Computed values

Calculations on the BCl₃ adsorption complex on clean Ta(110) (coverage 0.81 × 10¹⁴ cm⁻², molecular state) with r2SCAN+rVV10 (remark: this method missed its lab check; at best metastable, as a reacted form is lower in r2SCAN+rVV10) yield a binding energy to the surface (negative if bound) of -2.56 eV.

Calculations on SiCl₃I surface species on a Mo₃Si(110) slab with silicon termination with rev-vdW-DF2 (remark: this method missed its lab check; an adsorbed state has a lower form, perhaps behind a barrier) yield a ΔE_ads (negative for stable adsorption) of -0.72 eV and an E_f (vs. HCl(g), SiH₄(g), HI(g), H₂(g)) of -3.72 eV.

Calculations on H₂S on the GaN(0001) surface with 3/4 ML NH₂ and 1/4 ML NH₃ on the top Ga atoms (coverage 0.95 × 10¹⁴ cm⁻², molecular state) with RPA@PBEsol//r2SCAN+rVV10 (remark: not checked against measurements; the slab has an unscreened polarization field) yield a binding energy to the surface (negative if bound) of -0.16 eV.

Calculations on PH₃ adsorbed on the Ir (111) facet with RPBE//rev-vdW-DF2 (remark: the same calculation in rev-vdW-DF2 missed its lab check; some starts fell apart, so it may be short-lived) yield a ΔE_ads (negative for stable adsorption) of -1.31 eV.

With r2SCAN+rVV10, we obtain for atomic Cl adsorbed on Si(111), with one F on each top Si atom (coverage 0.87 per nm²) (remark: not checked against measurements; an idealized termination; a bond of the surface opens) a binding energy to the surface (negative if bound) of -1.73 eV and an Ead referenced to 0.5 Cl₂ of -0.42 eV.

Calculations on HF adsorbed on bare Si0.5Ge0.5(100), with buckled dimers (p(2×2)) (coverage 0.82 per nm², intact) with HSE06-D3//r2SCAN+rVV10 (remark: the same calculation in r2SCAN+rVV10 missed its lab check; one random arrangement of the alloy) yield a binding energy to the surface (negative if bound) of -0.29 eV.

Calculations on HfCp2Cl2 adsorbed on amorphous Al2O3 with 7.2 OH per nm² (coverage 0.90 × 10¹⁴ cm⁻², molecular state) with r2SCAN+rVV10 (remark: not checked against measurements; one small patch, and a learned potential made the glass; the surface is metastable, as it has a lower form) yield a binding energy to the surface (negative if bound) of -1.40 eV.

With RPBE//rev-vdW-DF2, we obtain for the CH₃CH₂I adsorbate on Ru(0001) precovered with ethylcyclopentadienyl at an areal density of 1.9 nm⁻² (supercell area of 1.59 nm²) (remark: the same calculation in rev-vdW-DF2 missed its lab check on clean surfaces) a ΔE_ads (negative for stable adsorption) of -0.06 eV.

With r2SCAN+rVV10//rev-vdW-DF2, we obtain for H₂O(ads) on CH₂CHCH₂-precovered Mo(110) with a CH₂CHCH₂ areal density of 2.7 × 10^14 cm⁻² (supercell area of 1.12 nm²) (remark: the same calculation in rev-vdW-DF2 missed its lab check on clean surfaces) a ΔE_ads (negative for stable adsorption) of -0.63 eV and a ΔE_ads relative to the clean surface (positive = weaker adsorption) of 0.16 eV.

Calculations on AlMe2Cl adsorbed on β-Si3N4(0001) with 6.0 Cl and 6.0 NH per nm² (coverage 0.67 × 10¹⁴ cm⁻², molecular state) with RPA@PBEsol//r2SCAN+rVV10 (remark: not checked against measurements; counts from the monomer, though the vapour can be largely dimers; at best metastable, as a reacted form is lower in r2SCAN+rVV10) yield a binding energy to the surface (negative if bound) of -0.32 eV.

With HSE06-D3//r2SCAN+rVV10, we obtain for NO adsorbed on hydroxylated bixbyite Y2O3(111), with 3.1 bridging OH per nm² (coverage 0.52 per nm², intact) (remark: not checked against measurements) a binding energy to the surface (negative if bound) of -0.47 eV.

With RPBE//rev-vdW-DF2, we obtain for WOF₃* on Si-terminated t-WSi₂(112) (remark: the same calculation in rev-vdW-DF2 missed its lab check; some starts fell apart, so it may be short-lived) a ΔE_ads (negative for stable adsorption) of -2.21 eV and a ΔE_form (ref. W(s), HF(g), H₂O(g), H₂(g)) of -2.38 eV.

Calculations on acetic acid adsorbed on dried amorphous SiO2, with strained, exposed Si and 1.4 free OH per nm² (coverage 0.69 × 10¹⁴ cm⁻², molecular state) with r2SCAN+rVV10 (remark: this method missed its lab check; one small patch, and a learned potential made the glass; the surface is metastable, as it has a lower form; at best metastable, as a reacted form is lower in r2SCAN+rVV10) yield a binding energy to the surface (negative if bound) of -1.53 eV.

Calculations on bare m-ZrO₂(1̄11) with adsorbed B₂H₆ (coverage 0.75 × 10¹⁴ cm⁻², molecular state) with r2SCAN+rVV10 (remark: not checked against measurements; at best metastable, as a reacted form is lower in r2SCAN+rVV10) yield a binding energy to the surface (negative if bound) of -0.58 eV.

With r2SCAN+rVV10, we obtain for SiH3(NMe2) adsorbed on bare C54-TiSi2(001) (coverage 0.64 × 10¹⁴ cm⁻², molecular state) (remark: not checked against measurements; the thin slab distorts; the surface is metastable, as it has a lower form) a binding energy to the surface (negative if bound) of -1.71 eV.

With RPBE-D3//r2SCAN+rVV10, we obtain for MoF₆ on the Ge(100)-(2×1):Cl surface, one Cl on every dimer atom (coverage 0.78 × 10¹⁴ cm⁻², molecular state) (remark: not checked against measurements; the gap nearly closes, so it's sensitive to the cell and method) a binding energy to the surface (negative if bound) of -0.20 eV.